Formula & Symmetry & System & Functional & Remark & ω_max(Γ) [cm-1] \\
\hline
B2S2Te & I41md, no. 109 & - & DFT-PBE & without LO-TO splitting & 757 \\
WTi & Cmmm, no. 65 & ε_[010] = +1.5%, uniaxial & EAM (force field) & without LO-TO splitting & 284 \\